Simulation summary

r2SCAN+rVV10 gives polar orthorhombic ZrO2 (space group 29) with cation-site Sr at 3.12% and compensating O vacancies on 1.56% of the O sublattice ((001) film at 0% biaxial strain, one quasi-random Zr31SrO63 cell, lowest unconstrained path found for polarization reversal in 32 formula units) (remark: not checked against measurements) a switching barrier of 32.0 meV per formula unit.
DFT-PBEsol predicts that Hf0.5Zr0.5O2:Ti (Pca2₁, Ti on 6.25% of cation sites) ((111) film at -3% biaxial strain, one quasi-random Hf15Zr15Ti2O64 cell, uniform polarization reversal with the polar and spacer layers swapping roles) (remark: not checked against measurements) has a switching barrier of 28.2 meV per formula unit, an energy of the reversed state relative to the start, with the dopants left in place of -0.3 meV per formula unit and a spontaneous polarization (half the charge switched along c) of 61.2 μC/cm².
r2SCAN+rVV10 gives polar orthorhombic (Pca21) HfO2 with Se on 6.25% of the anion sites (stress-free, Hf32O60Se4 cell, uniform polarization reversal through the tetragonal structure) (remark: not checked against measurements; the tetragonal structure is no minimum here, so the path may pass by others) a switching barrier of 135.2 meV per formula unit, an energy of the reversed state relative to the start, with the dopants left in place of 0.0 meV per formula unit and a spontaneous polarization (half the charge switched along c) of 67.1 μC/cm².
DFT-r2SCAN predicts that wurtzite-structure AlN with 16.7% of its cation sites occupied by Y ((0001) film at +1% biaxial strain, one quasi-random Al40Y8N48 cell, lowest unconstrained path found for polarization reversal in 48 formula units) (remark: not checked against measurements) has a switching barrier of 58.7 meV per formula unit.
HSE06 on r2SCAN+rVV10 geometries gives polar orthorhombic ZrO2 (space group 29) with cation-site Pb at 6.25% and compensating O vacancies on 3.12% of the O sublattice (stress-free, one quasi-random Zr30Pb2O62 cell, lowest unconstrained path found for polarization reversal in 32 formula units) (remark: not checked against measurements) a switching barrier of 39.4 meV per formula unit.
r2SCAN+rVV10 gives wurtzite-structure Ga0.75Sc0.25N with 12.5% of its cation sites occupied by Y (stress-free, one quasi-random Ga30Sc12Y6N48 cell, lowest unconstrained path found for polarization reversal in 48 formula units) (remark: not checked against measurements) a switching barrier of 69.7 meV per formula unit.
HSE06 on r2SCAN+rVV10 geometries gives wurtzite-structure AlN with 8.33% of its cation sites occupied by Lu ((0001) film at -2% biaxial strain, one quasi-random Al44Lu4N48 cell, lowest unconstrained path found for polarization reversal in 48 formula units) (remark: not checked against measurements) a switching barrier of 77.6 meV per formula unit.
r2SCAN+rVV10 predicts that polar orthorhombic Hf0.5Zr0.5O2 (space group 29) with cation-site Sc at 6.25% and compensating O vacancies on 1.56% of the O sublattice ((001) film at 0% biaxial strain, one quasi-random Hf15Zr15Sc2O63 cell, uniform polarization reversal with the polar and spacer layers swapping roles) (remark: not checked against measurements) has a switching barrier of 54.1 meV per formula unit, an energy of the reversed state relative to the start, with the dopants left in place of 12.6 meV per formula unit and a spontaneous polarization (half the charge switched along c) of 49.8 μC/cm².
HSE06 on r2SCAN+rVV10 geometries predicts that polar orthorhombic (Pca21) HfO2 with Ca on 3.12% of the cation sites and compensating vacancies on 1.56% of the O sites ((111) film at +2% biaxial strain, one quasi-random Hf31CaO63 cell, uniform polarization reversal with oxygen crossing the cation planes, through Pbcm) (remark: not checked against measurements) has a switching barrier of 194.5 meV per formula unit.
DFT-PBEsol predicts that wurtzite AlN with In on 8.33% of the cation sites ((0001) film at +3% biaxial strain, one quasi-random Al44In4N48 cell, lowest unconstrained path found for polarization reversal in 48 formula units) (remark: not checked against measurements) has a switching barrier of 75.7 meV per formula unit.
DFT-r2SCAN predicts that polar orthorhombic ZrO2 (space group 29) with cation-site Dy at 6.25% and compensating O vacancies on 1.56% of the O sublattice (stress-free, one quasi-random Zr30Dy2O63 cell, uniform polarization reversal with oxygen crossing the cation planes, through Pbcm) (remark: not checked against measurements) has a switching barrier of 143.1 meV per formula unit, an energy of the reversed state relative to the start, with the dopants left in place of 2.8 meV per formula unit and a spontaneous polarization (half the charge switched along c) of 67.7 μC/cm².
r2SCAN+rVV10 predicts that wurtzite-type Al0.75Sc0.25N containing Zr at 12.5% of cation sites and charge-balancing cation vacancies at 4.17% of cation sites (stress-free, one quasi-random Al28Sc12Zr6N48 cell, uniform polarization reversal through the layered hexagonal structure) (remark: not checked against measurements) has a switching barrier of 77.8 meV per formula unit, an energy of the reversed state relative to the start, with the dopants left in place of 30.4 meV per formula unit and a spontaneous polarization (half the charge switched along c) of 90.4 μC/cm².
DFT-PBEsol gives Hf0.5Zr0.5O2:Ce (Pca2₁, Ce on 6.25% of cation sites) ((001) film at -1% biaxial strain, one quasi-random Hf15Zr15Ce2O64 cell, uniform polarization reversal through the tetragonal structure) (remark: not checked against measurements) a switching barrier of 47.4 meV per formula unit, an energy of the reversed state relative to the start, with the dopants left in place of 2.7 meV per formula unit and a spontaneous polarization (half the charge switched along c) of 54.5 μC/cm².
HSE06 on r2SCAN+rVV10 geometries gives ZrO2:Ge (Pca2₁, Ge on 9.38% of cation sites) (stress-free, one quasi-random Zr29Ge3O64 cell, uniform polarization reversal with the polar and spacer layers swapping roles) (remark: not checked against measurements; the polar phase is strongly distorted; the path passes a structure below both polar states) a switching barrier of 4.2 meV per formula unit.
HSE06 on r2SCAN+rVV10 geometries predicts that polar orthorhombic (Pca21) HfO2 with Gd on 12.5% of the cation sites and compensating vacancies on 3.12% of the O sites (stress-free, one quasi-random Hf28Gd4O62 cell, uniform polarization reversal through the tetragonal structure) (remark: not checked against measurements) has a switching barrier of 40.7 meV per formula unit.
HSE06 on r2SCAN+rVV10 geometries gives Zn-W co-doped wurtzite AlN with 25% Zn and 8.33% W on the cation sites (stress-free, one quasi-random Al32Zn12W4N48 cell, lowest unconstrained path found for polarization reversal in 48 formula units) (remark: not checked against measurements) a switching barrier of 81.2 meV per formula unit.
DFT-PBEsol predicts that polar orthorhombic ZrO2 (space group 29) with cation-site Ba at 3.12% and compensating O vacancies on 1.56% of the O sublattice ((001) film at 0% biaxial strain, one quasi-random Zr31BaO63 cell, lowest unconstrained path found for polarization reversal in 32 formula units) (remark: not checked against measurements) has a switching barrier of 31.9 meV per formula unit.
r2SCAN+rVV10 predicts that wurtzite-structure AlN with 4.17% of its cation sites occupied by Yb (stress-free, one quasi-random Al46Yb2N48 cell, lowest unconstrained path found for polarization reversal in 48 formula units) (remark: not checked against measurements) has a switching barrier of 85.2 meV per formula unit.
r2SCAN+rVV10 gives polar orthorhombic ZrO2 (space group Pca2_1) with 12.5% of the cations replaced by In and 12.5% by Ta (stress-free, one quasi-random Zr24In4Ta4O64 cell, uniform polarization reversal with oxygen crossing the cation planes, through Pbcm) (remark: not checked against measurements) a switching barrier of 126.7 meV per formula unit, an energy of the reversed state relative to the start, with the dopants left in place of 1.5 meV per formula unit and a spontaneous polarization (half the charge switched along c) of 67.6 μC/cm².
DFT-r2SCAN gives Ca-Ta co-doped wurtzite GaN with 33.3% Ca and 16.7% Ta on the cation sites (stress-free, one quasi-random Ga24Ca16Ta8N48 cell, lowest unconstrained path found for polarization reversal in 48 formula units) (remark: not checked against measurements) a switching barrier of 31.0 meV per formula unit.
DFT-r2SCAN predicts that lanthanum- and titanium-doped Pca2_1 Hf0.5Zr0.5O2 with the two dopants on 6.25% and 3.12% of the cation sites respectively and 1.56% of the O sites vacant for charge compensation (stress-free, one quasi-random Zr15Hf14La2TiO63 cell, uniform polarization reversal through the tetragonal structure) (remark: not checked against measurements) has a switching barrier of 31.2 meV per formula unit, an energy of the reversed state relative to the start, with the dopants left in place of 8.0 meV per formula unit and a spontaneous polarization (half the charge switched along c) of 45.3 μC/cm².
HSE06 on r2SCAN+rVV10 geometries predicts that polar orthorhombic ZrO2 (space group 29) with cation-site Ni at 6.25% and compensating O vacancies on 3.12% of the O sublattice (stress-free, one quasi-random Zr30Ni2O62 cell, uniform polarization reversal through the tetragonal structure) (remark: not checked against measurements) has a switching barrier of 20.3 meV per formula unit.
DFT-r2SCAN predicts that wurtzite GaN with Sc on 41.7% of the cation sites, with the dopants filling adjacent basal planes in turn (stress-free, Ga28Sc20N48 cell, lowest unconstrained path found for polarization reversal in 48 formula units) (remark: not checked against measurements) has a switching barrier of 68.0 meV per formula unit.
r2SCAN+rVV10 gives ZrO2:Te (Pca2₁, Te on 12.5% of cation sites) (stress-free, one quasi-random Zr28Te4O64 cell, uniform polarization reversal with the polar and spacer layers swapping roles) (remark: not checked against measurements) a switching barrier of 82.5 meV per formula unit, an energy of the reversed state relative to the start, with the dopants left in place of 8.0 meV per formula unit and a spontaneous polarization (half the charge switched along c) of 44.0 μC/cm².
HSE06 on r2SCAN+rVV10 geometries gives polar orthorhombic ZrO2 (space group Pca2_1) with 3.12% of the cations replaced by Ga and 3.12% by Ta (stress-free, one quasi-random Zr30GaTaO64 cell, uniform polarization reversal through the tetragonal structure) (remark: not checked against measurements) a switching barrier of 28.2 meV per formula unit.
DFT-PBEsol predicts that HfO2 in the polar orthorhombic phase (space group Pca2_1, No. 29) with uncompensated V_O on 1.56% of O sites ((111) film at 0% biaxial strain, Hf32O63 cell, uniform polarization reversal with oxygen crossing the cation planes, through Pbcm) (remark: not checked against measurements) has a switching barrier of 163.7 meV per formula unit, an energy of the reversed state relative to the start, with the dopants left in place of 0.0 meV per formula unit and a spontaneous polarization (half the charge switched along c) of 67.1 μC/cm².
r2SCAN+rVV10 gives wurtzite Ga0.75Sc0.25N with In on 4.17% of the cation sites (stress-free, one quasi-random Ga34Sc12In2N48 cell, uniform polarization reversal through the layered hexagonal structure) (remark: not checked against measurements) a switching barrier of 266.2 meV per formula unit, an energy of the reversed state relative to the start, with the dopants left in place of 3.9 meV per formula unit and a spontaneous polarization (half the charge switched along c) of 120.5 μC/cm².
DFT-PBEsol predicts that wurtzite AlN ((0001) film at +1% biaxial strain, uniform polarization reversal through the layered hexagonal structure) (remark: not checked against measurements) has a switching barrier of 321.0 meV per formula unit.
DFT-r2SCAN predicts that polar orthorhombic ZrO2 (space group 29) with cation-site Mg at 3.12% and compensating O vacancies on 1.56% of the O sublattice ((001) film at 0% biaxial strain, one quasi-random Zr31MgO63 cell, uniform polarization reversal with oxygen crossing the cation planes, through Pbcm) (remark: not checked against measurements) has a switching barrier of 138.6 meV per formula unit, an energy of the reversed state relative to the start, with the dopants left in place of 0.0 meV per formula unit and a spontaneous polarization (half the charge switched along c) of 66.9 μC/cm².
DFT (LDA) gives wurtzite GaN with Be on 18.8% of the cation sites and compensating vacancies on 6.25% of the N sites (stress-free, one quasi-random Ga39Be9N45 cell, lowest unconstrained path found for polarization reversal in 48 formula units) (remark: not checked against measurements) a switching barrier of 102.0 meV per formula unit.
DFT-PBEsol gives polar orthorhombic HfO2 (space group Pca2_1) with 12.5% of the cations replaced by Sc and 12.5% by Nb (stress-free, one quasi-random Hf24Sc4Nb4O64 cell, uniform polarization reversal with oxygen crossing the cation planes, through Pbcm) (remark: not checked against measurements) a switching barrier of 147.7 meV per formula unit, an energy of the reversed state relative to the start, with the dopants left in place of 1.3 meV per formula unit and a spontaneous polarization (half the charge switched along c) of 67.5 μC/cm².
HSE06 on r2SCAN+rVV10 geometries gives ZrO2:C (Pca2₁, C on 6.25% of cation sites) (stress-free, one quasi-random Zr30C2O64 cell, uniform polarization reversal through the tetragonal structure) (remark: not checked against measurements; the tetragonal structure is distorted) a switching barrier of 108.8 meV per formula unit.